{"formula": "otherwise clean Ge(001)-2×1 with an in-plane strain of −1.5%", "case": "reaction BH2* → BH* + H* (decomposition of an adsorbed fragment; the group's H moves to a surface Ge atom that is three or more bonds from its site, and its B atom bonds to a surface Ge atom that is two bonds from its site) at the two atoms of one dimer (Ge-BH2 and Ge-H), 2.48 nm² surface cell", "xc": "RPBE//r2SCAN+rVV10", "remark": "not checked against measurements; the surface rearranged as it relaxed", "ΔE to the best-site product found [eV]": 0.76}